Simulation summary

Task: estimate the ωB97X-D3(BJ) result for the transition state of the gas-phase reaction Ru(cyclo[CHCHCHCHN])(EtCp) + SiH(OSiH3)3 → RuH(cyclo[CHCHCHCHN]) + Si(OSiH3)3(cyclo[C(CH2CH3)CHCHCHCH]) (singlet path, step 1 of 2; second reactant: a molecular model of a hydride; surface modeled: silica).
Answer: Si-C internuclear distance for the bond formed in going from reactants to products 3.79 Å and Mayer bond order of the Si–C bond formed in the reaction 0.00

Task: estimate the ωB97X-D3(BJ) result for the gas-phase protolysis Si(CH3)4 + CH3C(O)OH → Si(CH3)3(OC(CH3)(O)) + CH4.
Answer: internuclear separation of the reacting Si–C bond in the first reactant 1.88 Å, BO_Mayer(Si–C) of the reacting bond in reactant 1 1.12, Si partial charge in the first reactant (Hirshfeld scheme) 0.39 e, H–O bond length (reacting bond, second reactant) 0.97 Å and Mayer's bond order for the reacting hydrogen-oxygen bond in the second-listed reactant 0.95